Computed values

[DFT-r2SCAN] Yb2Eu2Bi2O (space group I4/mmm), 1 + 1 superlattice (remark: doubtful: it includes the strain energy of another functional's geometry): ΔEf = -1.90 eV per atom
[DFT-r2SCAN] ordered Mg0.5Cd0.5Se (space group I-42d, #122): average volume per atom = 27.5 Å³/atom